Calculated properties

Crystal  Symmetry  Case  Theory  Distance from hydrogen to the furthest atom in its first coordination sphere [Å]  Average lateral strain [%]
C11H17NO3  P1, No. 1  +1.5% axial strain in the [001] direction  rVV10  1.105  -0.518